DFT results

With WC, we obtain for pyrite-type SiN₂(001) surface (d_slab = 11.1 Å) a surface formation energy of 2.5 J/m2.
Calculations on Ag₃Al₄(101̄1) surface (space group R3̄m, No. 166) (d_slab = 7.6 Å) with MACE-MPA-0 (machine-learned potential) yield a surface formation energy of 0.8 J/m2.
Calculations on the (100) surface of FrAuI2Cl (space group I4/mmm) (12.2 Å film) with r2SCAN meta-GGA yield a surface formation energy of 0.1 J/m2.
Calculations on Pd₈GaGe₂(001) surface (space group Immm, No. 71) (d_slab = 11.6 Å) with r2SCAN+SOC (remark: doubtful: it includes the strain energy of another functional's geometry) yield a surface formation energy of 1.4 J/m2.
Calculations on Cd₂ZnS₂Te(010) surface (space group Cm, No. 8) (d_slab = 4.1 Å) with r2SCAN+SOC (remark: doubtful: it includes the strain energy of another functional's geometry) yield a surface formation energy of 0.3 J/m2.
Calculations on In₈Sn₃(100) surface (space group C2/m, No. 12) (d_slab = 10.2 Å) with HSE12 (remark: doubtful: it includes the strain energy of another functional's geometry) yield a surface formation energy of 0.4 J/m2.
Calculations on orthorhombic perovskite CaRuO₃(001) surface (d_slab = 7.9 Å) with MACE-MPA-0 (machine-learned potential) yield a surface formation energy of 1.2 J/m2.
With PET-MAD-S 1.6 (machine-learned potential), we obtain for Mg₆InGa₅(010) surface (space group C2/m, No. 12) (d_slab = 12.9 Å) (remark: doubtful) a surface formation energy of 0.7 J/m2.
Calculations on Pt₇AlGe₂(100) surface (space group I4/mmm, No. 139) (d_slab = 4.0 Å) with N12 (remark: doubtful: it includes the strain energy of another functional's geometry) yield a surface formation energy of 1.7 J/m2.
With DFT (PBEsol), we obtain for Ni₂AgSi(110) surface (space group P4/mmm, No. 123) (d_slab = 5.8 Å) a surface formation energy of 1.6 J/m2.
With r2SCAN+SOC, we obtain for the (110) surface of Sc4TiIr5 (space group P4/mmm) (8.7 Å film) (remark: doubtful: it includes the strain energy of another functional's geometry) a surface formation energy of 2.1 J/m2.
With DFT-LDA, we obtain for Sc₅ZrN₆(010) surface (space group C2/m, No. 12) (d_slab = 4.8 Å) (remark: doubtful: it includes the strain energy of another functional's geometry) a surface formation energy of 3.3 J/m2.
Calculations on the (010) surface of BaSnS3 (space group Pnma) (7.9 Å film) with HSE06 hybrid DFT yield a surface formation energy of 0.3 J/m2.
Calculations on the (110) surface of KAg3Te2 (space group C2/m) (8.6 Å film) with TM (remark: doubtful: it includes the strain energy of another functional's geometry) yield a surface formation energy of 0.4 J/m2.
With r2SCAN+SOC, we obtain for Hf₂PtGa₂(100) surface (space group C2/m, No. 12) (d_slab = 9.0 Å) (remark: doubtful: it includes the strain energy of another functional's geometry) a surface formation energy of 2.0 J/m2.
With r2SCAN meta-GGA, we obtain for MgAgInSe₃(010) surface (space group Cm, No. 8) (d_slab = 8.5 Å) a surface formation energy of 0.4 J/m2.
Calculations on TiW₃(010) surface (space group Immm, No. 71) (d_slab = 6.6 Å) with HSE06 hybrid DFT (remark: doubtful: it includes the strain energy of another functional's geometry) yield a surface formation energy of 3.4 J/m2.
With DFT (PBEsol), we obtain for SrLaCo(100) surface (space group Cmcm, No. 63) (d_slab = 5.9 Å) (remark: doubtful: a label or description may not fit the structure that was computed) a surface formation energy of 0.7 J/m2.
With r2SCAN+rVV10, we obtain for NiVO₄(001) surface (space group C2/m, No. 12) (d_slab = 18.0 Å) (remark: doubtful: it includes the strain energy of another functional's geometry) a surface formation energy of 0.6 J/m2.
With MACE-MPA-0 (machine-learned potential), we obtain for the (001) surface of monoclinic wolframite-type CuWO4 (space group P2/c) (7.5 Å film) (remark: not the ground state) a surface formation energy of 0.7 J/m2.
With r2SCAN meta-GGA, we obtain for the (100) surface of Nb2Cu (space group I4/mcm) (12.5 Å film) a surface formation energy of 2.4 J/m2.
Calculations on CuAu-type LiBi(110) surface (d_slab = 11.8 Å) with optB86b-vdW (remark: doubtful: it includes the strain energy of another functional's geometry) yield a surface formation energy of 0.5 J/m2.
Calculations on MgGa₂(0001) surface (space group P6₃/mmc, No. 194) (d_slab = 6.8 Å) with mBEEF (remark: doubtful: it includes the strain energy of another functional's geometry) yield a surface formation energy of 1.4 J/m2.
Calculations on the (110) surface of NbRu5Si4 (space group P4/mmm) (6.2 Å film) with r2SCAN meta-GGA yield a surface formation energy of 2.1 J/m2.
Calculations on Cs₃IrH₆(110) surface (space group Fm3̄m, No. 225) (d_slab = 9.5 Å) with r2SCAN meta-GGA yield a surface formation energy of 0.3 J/m2.
With WC, we obtain for CdSn₄Se₅(100) surface (space group I4/m, No. 87) (d_slab = 14.0 Å) (remark: doubtful: it includes the strain energy of another functional's geometry) a surface formation energy of 0.5 J/m2.
Measurements on ZnTe (F-43m) find a surface energy of 0.56 J/m² ((110) face, fracture energy, fracture experiments). With HSE06 hybrid DFT, we obtain for ZnTe(112̄0) surface (space group P6₄22, No. 181) (d_slab = 9.2 Å) a surface formation energy of 0.3 J/m2.
With HSEsol, we obtain for Cs₂BiF₆(111) surface (space group Fm3̄m, No. 225) (d_slab = 10.7 Å) (remark: doubtful: it includes the strain energy of another functional's geometry) a surface formation energy of 0.0 J/m2.
With HSE06 hybrid DFT, we obtain for Y₈Ti(101) surface (space group I4/mmm, No. 139) (d_slab = 8.8 Å) (remark: doubtful: it includes the strain energy of another functional's geometry) a surface formation energy of 1.0 J/m2.
With HISS, we obtain for the (001) surface of RbSrCl3 (space group Pnma) (7.6 Å film) (remark: doubtful: it includes the strain energy of another functional's geometry) a surface formation energy of 0.2 J/m2.
Calculations on the (010) surface of NbW2Mo (space group Immm) (9.0 Å film) with HISS (remark: doubtful: it includes the strain energy of another functional's geometry) yield a surface formation energy of 3.6 J/m2.
Calculations on Pt₈In(100) surface (space group I4/mmm, No. 139) (d_slab = 8.4 Å) with r2SCAN+SOC (remark: doubtful: it includes the strain energy of another functional's geometry) yield a surface formation energy of 2.1 J/m2.